Computed values

formula; space group; method; remark; result
ScPtAs; F-43m; DFT (r2SCAN); without LO-TO splitting; top zone-centre optical mode 245 cm⁻¹
Ca2MgCrO6; I4/m; DFT-PBEsol; -; effective mass of electrons 1.03 m0